Crystal	Case	Method	Remark	Bader charge on the attacked C atom [e]	Bader charge of the double bond's other C [e]	net Bader charge on the reacting molecule's F [e]	Bader charge on the transferred H atom [e]
hydrogen-containing amorphous carbon (36 at.% H, cell formula C96H54)	reaction C=C + HF → C(F)-CH of one molecule with one C=C bond, at one 1.34 Å bond picked as typical, with the attacked C bonded to 3 C, and the double bond's other C to 1 H and 2 C at angles of 118° and 118° to the bond, with the molecule beside it, before it reacts	r²SCAN+rVV10	the glass is a bond-switching model	-0.17	0.16	-0.78	0.65